Calculated properties

Formula & Symmetry & Case & Method & Remark & Result \\
\hline
ordered ZnS0.5Se0.5 & No. 160 & - & DFT (LDA) & - & volume 20.2 Å³/atom \\
CrOBr & - & nanosheet, on the lattice of CrOCl & MACE-MPA-0 (machine-learned potential) & without LO-TO splitting & highest zone-center phonon frequency 474 cm-1 \\